Calculated properties

compound  symmetry  case  method  remark  result
In2AlPAs2  P1  Sn substituting for Al (next to 4 As), 1 in 4  r²SCAN  -  cell length a 4.245 Å; lattice constant b 7.238 Å; lattice parameter c 11.08 Å; average of the 4 shortest interatomic distances from the doping site 2.663 Å; volumetric strain based on volume per atom 2.882 %
Y3Cu4Zn2  C2/m  (110) surface plane, 15.5 Å film  r²SCAN  -  density of states within about 0.2 eV of the Fermi energy 0.747 states/eV per atom
SrPd2InSi  P4/nmm  -  r²SCAN+SOC  -  density of states within about 0.2 eV of the Fermi energy 0.545 states/eV per atom
Pd5Au  C2/m  (010) surface plane, 12.4 Å film  optB88-vdW  doubtful  density of states within about 0.2 eV of the Fermi energy 2.026 states/eV per atom
Ti2CrZn  P4/mmm  (110) surface plane, 4.3 Å film  vdW-DF2  -  density of states within about 0.2 eV of the Fermi energy 1.058 states/eV per atom
Ca2AsH  P4/nmm  (100) surface plane, 8.7 Å film  r²SCAN  -  conduction band minimum below the vacuum level 1.40 eV
FeCo4  R-3m  -  optB88-vdW  doubtful: it includes the strain energy of another functional's geometry  formation enthalpy 0.05 eV/atom
MnRhP  P-62m  Cl substituting for P (next to 3 Mn and 6 Rh), 1 in 9  PBEsol+DMFT  -  largest long-lived d-shell local moment in the paramagnetic state 3.704 μ_B; max. d-shell μ_inst 3.825 μ_B
ZrSn4S7Se3  P3m1  substitutional arsenic impurity at the selenium site (AsSe) (site 1 of 3), 1 in 9  SevenNet-0+D3(BJ) (machine-learned potential)  -  substitution energy E_sub 0.84 eV
elpasolite Rb2NaVF6  -  neutral sodium self-interstitial (Na_i), 30-atom cell, from the pure elements  AM05  doubtful: it includes the strain energy of another functional's geometry  ΔE_f 0.95 eV
CaPt2In  P6_3/mmc  (10-10) surface plane, 3.9 Å film  PBEsol  -  surface energy σ 1.36 J/m²
Nb2CN  Cmc2_1  (110) surface plane, 4.1 Å film  r²SCAN+SOC  -  density of states within about 0.2 eV of the Fermi energy 0.586 states/eV per atom